First-principles data

1. dissociation of adsorbed RhCl(CO)$_{2}$ into adsorbed Rh(CO)$_{2}$ and Cl on CH$_{3}$-precovered Rh(211) (7.5 CH$_{3}$ per nm²), supercell area of 1.07 nm²: RPBE//rev-vdW-DF2 (remark: the layer rearranges into a higher form than its reference, and a lower one may exist; the barrier may be too high, as the path starts above the reactants' lowest state; the saddle has no imaginary mode on a rigid slab; the reactant is unbound in this method, so this means little) forward activation barrier from the adsorbed reactant 0.23 eV